Calculated properties

1. Ga₃AlAs₄ (space group Pmm2, No. 25), neutral As vacancy (next to 4 Ga), simulation box of 32 atoms: DFT-PBEsol mean outward shift of the defect site's first shell of neighbours -0.254 Å, largest shift of a host atom 0.283 Å
2. Zr₃Si₃N₈ (space group R3, No. 146), neutral N vacancy (next to 1 Si), simulation box of 28 atoms: DFT-PBEsol mean outward shift of the defect site's first shell of neighbours -0.093 Å, largest shift of a host atom 0.534 Å
3. Ga3PAsSb (space group P3m1), neutral Ga vacancy (next to 3 As and 1 Sb), 24-atom cell: DFT-PBE mean outward shift of the defect site's first shell of neighbours -0.280 Å, largest shift of a host atom 0.432 Å
4. HfMoSe₃Te (space group P3m1, No. 156), neutral Mo vacancy, simulation box of 24 atoms: rev-vdW-DF2 mean outward shift of the defect site's first shell of neighbours 0.037 Å, largest shift of a host atom 0.072 Å